- Ba3SrAsSe2I in Pm: MS2 (remark: doubtful: it includes the strain energy of another functional's geometry) ΔE_mix vs. P2/m Ba₄AsSe₂I and P2/m Sr₄AsSe₂I 10.86 meV/atom